Calculated properties

compound & symmetry & case & functional & input bandgap (HSE06+SOC) [eV] \\
\hline
ZnSnAsP & I2_12_12_1, no. 24 & - & r2SCAN's bands fitted to HSE06's (with spin-orbit coupling) & 1.13 \\
MgBeGe2As4 & I-4 & temperature: 900, bands: hse06, carriers: electrons, doping: 19 & r2SCAN's bands fitted to HSE06's (with spin-orbit coupling) & 1.16 \\
Hf2N2S & Immm, no. 71 & - & r2SCAN's bands fitted to HSE06's (with spin-orbit coupling) & 3.19 \\
ordered Mg0.5Cd0.5SiP2 & I-4, no. 82 & - & r2SCAN's bands fitted to HSE06's (with spin-orbit coupling) & 2.11 \\